Simulation summary

transition-state theory on optB88-vdW//r2SCAN+rVV10 run on W(110) (clean surface), reaction [C4H9S]* + MoOCl4 → Cl* + [C4H9S]MoOCl3* at a full inhibitor layer of butanethiol (bound by BuSH → C4H9S* + ½ H2; 6.1 per nm²), 1.48 nm² cell, gas at 10 Pa (remark: not checked against measurements; each molecule is taken to wait as the bound ion; from a constrained structure, not a true saddle; the adsorbed precursor is ionized, so this holds only at about one per cell; the product can fall back, so it assumes a further step that takes 1 s; the top may be a constrained point on the way into the layer; with estimated vibrations) finished: log10 of the net turnover frequency in s⁻¹ at 250 °C, neglecting competing reactions = -18.2, log10 of the net turnover frequency in s⁻¹ at 400 °C, neglecting competing reactions = -14.3, log10 of the net turnover frequency in s⁻¹ at 550 °C, neglecting competing reactions = -14.1
transition-state theory on rev-vdW-DF2//r2SCAN+rVV10 run on a-SiO2 slab with 4.1 surface OH per nm², reaction O-[C4H12NSi]* + Mo(NMe2)4 → O-Mo(NMe2)3* + [C4H12NSi]NMe2 (Mo(NMe2)4 = tetrakis(dimethylamido)molybdenum) at a full inhibitor layer of bis(dimethylamino)dimethylsilane (bound by SiMe2(NMe2)2 + H* → SiC4H12N* + C2H7N; 2.1 per nm²), less one molecule per cell,, 1.45 nm² cell, gas at 10 Pa (remark: not checked against measurements; an unconfirmed saddle; one patch of a glass that a learned potential made; the reference layer relaxed to a lower form; the slab has a lower form; with estimated vibrations) finished: log10 of the net turnover frequency in s⁻¹ at 150 °C, neglecting competing reactions = -21.8, log10 of the net turnover frequency in s⁻¹ at 250 °C, neglecting competing reactions = -18.3, log10 of the net turnover frequency in s⁻¹ at 350 °C, neglecting competing reactions = -16.0
transition-state theory on optB88-vdW//r2SCAN+rVV10 run on clean TiN(100), reaction [C2H5S]* + Mo(CO)6 → [C2H5S]Mo(CO)5* + CO at a full inhibitor layer of ethanethiol (bound by EtSH → C2H5S* + ½ H2; 5.0 per nm²), less one molecule per cell,, 1.78 nm² cell, gas at 10 Pa (remark: not checked against measurements; other bonds change too; with estimated vibrations) finished: log10 of the net turnover frequency in s⁻¹ at 150 °C, neglecting competing reactions = -4.7, log10 of the net turnover frequency in s⁻¹ at 250 °C, neglecting competing reactions = -4.2, log10 of the net turnover frequency in s⁻¹ at 350 °C, neglecting competing reactions = -3.8
transition-state theory on optB88-vdW//r2SCAN+rVV10 run on a-MoO3 with 4.1 OH/nm² (Mo native oxide model), reaction O-H* + Ru(EtCp)2 → O-Ru(EtCp)* + EtCpH (Ru(EtCp)2 = bis(ethylcyclopentadienyl)ruthenium) at a full inhibitor layer of bis(dimethylamino)dimethylsilane (bound by SiMe2(NMe2)2 + H* → SiC4H12N* + C2H7N; 2.0 per nm²), less one molecule per cell,, 1.46 nm² cell, gas at 10 Pa (remark: not checked against measurements; from a constrained structure, not a true saddle; one patch of a glass that a learned potential made; the adsorbed precursor is ionized, so this holds only at about one per cell; with estimated vibrations) finished: log10 of the net turnover frequency in s⁻¹ at 150 °C, neglecting competing reactions = -8.6, log10 of the net turnover frequency in s⁻¹ at 250 °C, neglecting competing reactions = -6.9, log10 of the net turnover frequency in s⁻¹ at 350 °C, neglecting competing reactions = -5.9
transition-state theory on rev-vdW-DF2//r2SCAN+rVV10 run on Co(0001) (clean surface), reaction MoCl5 → MoCl4* + Cl* at a full inhibitor layer of trimethoxy(propyl)silane (bound by Si(nPr)(OMe)3 → SiC6H15O3* + ½ H2; 1.4 per nm²), less one molecule per cell,, 1.47 nm² cell, gas at 10 Pa (remark: not checked against measurements; an unconfirmed saddle; its electronic state is in doubt; other bonds change too; the product can fall back, so it assumes a further step that takes 1 s; with estimated vibrations) finished: log10 of the net turnover frequency in s⁻¹ at 250 °C, neglecting competing reactions = 4.1, log10 of the net turnover frequency in s⁻¹ at 400 °C, neglecting competing reactions = 3.9, log10 of the net turnover frequency in s⁻¹ at 550 °C, neglecting competing reactions = 3.4
transition-state theory on rev-vdW-DF2//r2SCAN+rVV10 run on Ru(0001) (clean surface), reaction Ir(acac)3 → C15H20IrO6* + H* (by C-H scission; Ir(acac)3 = tris(acetylacetonato)iridium), 1.57 nm² cell, gas at 10 Pa (remark: this method missed its lab check on sticking probabilities; assumes that the H is carried off; crowded by its periodic images; the adsorbed molecule has a nearly broken bond) finished: log10 of the net turnover frequency in s⁻¹ at 150 °C, neglecting competing reactions = 1.4, log10 of the net turnover frequency in s⁻¹ at 250 °C, neglecting competing reactions = 3.5, log10 of the net turnover frequency in s⁻¹ at 350 °C, neglecting competing reactions = 4.0, log10 of the net turnover frequency in s⁻¹ at 450 °C, neglecting competing reactions = 3.9
transition-state theory on optB88-vdW//r2SCAN+rVV10 run on amorphous HfO2 with 6.7 OH per nm², reaction [C8H17S]* + Hf(NMe2)4 → NMe2* + [C8H17S]Hf(NMe2)3 (Hf(NMe2)4 = tetrakis(dimethylamido)hafnium) at a full inhibitor layer of 1-octanethiol (bound by OctSH + OH* → C8H17S* + H2O; 4.2 per nm²), less one molecule per cell,, 1.19 nm² cell, gas at 10 Pa (remark: not checked against measurements; from a constrained structure, not a true saddle; one patch of a glass that a learned potential made; the products lie above the transition state; the separated products may be too high; with estimated vibrations) finished: log10 of the net turnover frequency in s⁻¹ at 150 °C, neglecting competing reactions = -5.9, log10 of the net turnover frequency in s⁻¹ at 250 °C, neglecting competing reactions = -6.0, log10 of the net turnover frequency in s⁻¹ at 350 °C, neglecting competing reactions = -6.3
transition-state theory on rev-vdW-DF2//r2SCAN+rVV10 run on Cu(100) (clean surface), reaction C4H9S* → C4H8 + SH* at a full inhibitor layer of butanethiol (bound by BuSH → C4H9S* + ½ H2; 5.9 per nm²), 1.01 nm² cell (remark: r2SCAN+rVV10 missed its lab check on layers' densities and losses; the loss may only thin the layer; with estimated vibrations) finished: log10 of the net turnover frequency in s⁻¹ at 150 °C, neglecting competing reactions = -4.0, log10 of the net turnover frequency in s⁻¹ at 250 °C, neglecting competing reactions = -0.6, log10 of the net turnover frequency in s⁻¹ at 350 °C, neglecting competing reactions = 1.6, log10 of the net turnover frequency in s⁻¹ at 450 °C, neglecting competing reactions = 3.3
transition-state theory on ωB97M-V//r2SCAN+rVV10 run on amorphous Si3N4 with 4.3×10¹⁴ cm⁻² NH2 and 4.3×10¹⁴ cm⁻² NH, reaction N-H* + Ru(EtCp)2 → N-Ru(EtCp)* + EtCpH (Ru(EtCp)2 = bis(ethylcyclopentadienyl)ruthenium) at a full inhibitor layer of octylphosphonic acid (bound by OctPO3H2 + NH2* → PC8H18O3* + NH3; 4.3 per nm²), 1.16 nm² cell, gas at 10 Pa (remark: not checked against measurements; from a constrained structure, not a true saddle; its edge-sharing tetrahedra may be unusually reactive; one patch of a glass that a learned potential made; other bonds change too; the final products' energy is unknown; the slab has a lower form; with estimated vibrations) finished: log10 of the net turnover frequency in s⁻¹ at 150 °C, neglecting competing reactions = -88.2, log10 of the net turnover frequency in s⁻¹ at 250 °C, neglecting competing reactions = -71.6, log10 of the net turnover frequency in s⁻¹ at 350 °C, neglecting competing reactions = -60.4
transition-state theory on HSE06-D3(BJ)//r2SCAN+rVV10 run on buckled-dimer p(2×2) phase of the clean (100) face of germanium, reaction Ge2H6 → GeH3* + GeH3*, 1.28 nm² cell, gas at 10 Pa (remark: r2SCAN+rVV10 missed its lab check on sticking probabilities; a lower path may exist; an approximate top, which may be no true saddle) finished: log10 of the net turnover frequency in s⁻¹ at 150 °C, neglecting competing reactions = 2.8, log10 of the net turnover frequency in s⁻¹ at 250 °C, neglecting competing reactions = 2.3, log10 of the net turnover frequency in s⁻¹ at 350 °C, neglecting competing reactions = 2.0, log10 of the net turnover frequency in s⁻¹ at 450 °C, neglecting competing reactions = 1.8
transition-state theory on HSE06-D3(BJ)//r2SCAN+rVV10 run on OH/H-terminated Si(100)-(2×1) (one of each per dimer, all OH on the same side of the dimer row), reaction O-[C3H9Si]* + HfCl4 → O-HfCl3* + [C3H9Si]Cl at a full inhibitor layer of (dimethylamino)trimethylsilane (bound by SiMe3(NMe2) + H* → SiC3H9* + C2H7N; 3.4 per nm²), less one molecule per cell,, 1.18 nm² cell, gas at 10 Pa (remark: not checked against measurements; with estimated vibrations) finished: log10 of the net turnover frequency in s⁻¹ at 150 °C, neglecting competing reactions = -14.1, log10 of the net turnover frequency in s⁻¹ at 250 °C, neglecting competing reactions = -11.5, log10 of the net turnover frequency in s⁻¹ at 350 °C, neglecting competing reactions = -9.9
transition-state theory on rev-vdW-DF2//r2SCAN+rVV10 run on amorphous WO3 with 4.1 OH/nm² (model of the native oxide on W), reaction C6H11* + H2O → C6H12O + H* at a full inhibitor layer of 3-hexyne (bound by hexyne + H* → C6H11*; 2.7 per nm²), 1.46 nm² cell, gas at 10 Pa (remark: r2SCAN+rVV10 missed its lab check on layers' densities and losses; an approximate top, which may be no true saddle; one patch of a glass that a learned potential made; the loss may only thin the layer; with estimated vibrations) finished: log10 of the net turnover frequency in s⁻¹ at 150 °C, neglecting competing reactions = -19.9, log10 of the net turnover frequency in s⁻¹ at 250 °C, neglecting competing reactions = -15.6, log10 of the net turnover frequency in s⁻¹ at 350 °C, neglecting competing reactions = -12.7, log10 of the net turnover frequency in s⁻¹ at 450 °C, neglecting competing reactions = -10.6
transition-state theory on r2SCAN+rVV10 run on F-terminated amorphous Al2O3 (7.2 F nm⁻²), reaction F* + MoCl5 → Cl* + MoFCl4 at a full inhibitor layer of aniline (bound by aniline → aniline*; 0.9 per nm²), 1.11 nm² cell, gas at 10 Pa (remark: not checked against measurements; from a constrained structure, not a true saddle; one patch of a glass that a learned potential made; the products lie above the transition state; the slab has a lower form; with estimated vibrations) finished: log10 of the net turnover frequency in s⁻¹ at 250 °C, neglecting competing reactions = 1.6, log10 of the net turnover frequency in s⁻¹ at 400 °C, neglecting competing reactions = 0.9, log10 of the net turnover frequency in s⁻¹ at 550 °C, neglecting competing reactions = 0.5
transition-state theory on optB88-vdW//r2SCAN+rVV10 run on bare Mo(110), reaction CH3O3S* → CH3O2S* + O* at a full inhibitor layer of methanesulfonic acid (bound by MeSO3H → CH3SO3* + ½ H2; 5.9 per nm²), 1.54 nm² cell (remark: r2SCAN+rVV10 missed its lab check on layers' densities and losses; faster ways of decomposing weren't searched; the product can fall back, so it assumes a further step that takes 1 s; the products may lie far above their lowest places; with estimated vibrations) finished: log10 of the net turnover frequency in s⁻¹ at 150 °C, neglecting competing reactions = -0.8, log10 of the net turnover frequency in s⁻¹ at 250 °C, neglecting competing reactions = -0.7, log10 of the net turnover frequency in s⁻¹ at 350 °C, neglecting competing reactions = -0.5, log10 of the net turnover frequency in s⁻¹ at 450 °C, neglecting competing reactions = -0.5
transition-state theory on rev-vdW-DF2//r2SCAN+rVV10 run on hydroxylated rutile SnO2(110), with 4.7 terminal OH and 4.7 bridging OH per nm², reaction Ru(tmm)(CO)3 → Ru(tmm)(CO)2* + CO (Ru(tmm)(CO)3 = tricarbonyl(trimethylenemethane)ruthenium) at a full inhibitor layer of (dimethylamino)trimethylsilane (bound by SiMe3(NMe2) + H* → SiC3H9* + C2H7N; 2.3 per nm²), less one molecule per cell,, 1.29 nm² cell, gas at 10 Pa (remark: not checked against measurements; an unconfirmed saddle; sensitive to the slab's thickness; with estimated vibrations) finished: log10 of the net turnover frequency in s⁻¹ at 150 °C, neglecting competing reactions = -14.4, log10 of the net turnover frequency in s⁻¹ at 250 °C, neglecting competing reactions = -11.6, log10 of the net turnover frequency in s⁻¹ at 350 °C, neglecting competing reactions = -9.7
transition-state theory on HSE06-D3(BJ)//r2SCAN+rVV10 run on a-InGaZnO4 slab with 6.9 surface OH per nm², reaction Ru(dmbd)(CO)3 → RuC9H10O3* (in which its C bonds to the surface's O; Ru(dmbd)(CO)3 = tricarbonyl(2,3-dimethylbutadiene)ruthenium), 1.16 nm² cell, gas at 10 Pa (remark: r2SCAN+rVV10 missed its lab check on sticking probabilities; one patch of a glass that a learned potential made; the product can fall back, so it assumes a further step that takes 1 s; the slab has a lower form; with estimated vibrations) finished: log10 of the net turnover frequency in s⁻¹ at 150 °C, neglecting competing reactions = -7.4, log10 of the net turnover frequency in s⁻¹ at 250 °C, neglecting competing reactions = -8.9, log10 of the net turnover frequency in s⁻¹ at 350 °C, neglecting competing reactions = -10.0, log10 of the net turnover frequency in s⁻¹ at 450 °C, neglecting competing reactions = -10.7
transition-state theory on r2SCAN+rVV10 run on model of the native oxide film on cobalt, wurtzite CoO(0001) with bridging OH at a surface density of 5.7 nm⁻², reaction O-H* + HfCl4 → O-HfCl3* + HCl at a full inhibitor layer of butylphosphonic acid (bound by BuPO3H2 → PC4H10O3* + H*; 2.8 per nm²), less one molecule per cell,, 1.40 nm² cell, gas at 10 Pa (remark: not checked against measurements; a surface atom is drawn up, over an unknown barrier; from a constrained structure, not a true saddle; the separated products may be too high; with estimated vibrations) finished: log10 of the net turnover frequency in s⁻¹ at 150 °C, neglecting competing reactions = -8.2, log10 of the net turnover frequency in s⁻¹ at 250 °C, neglecting competing reactions = -4.1, log10 of the net turnover frequency in s⁻¹ at 350 °C, neglecting competing reactions = -1.3